Computed values

Formula & Symmetry & Case & Method & Energy of substitution [eV] \\
\hline
AuInSn & #186 & $\mathrm{Li_{Au}}$ defect, 1 in every 8 substituted & r2SCAN+SOC & -0.11 \\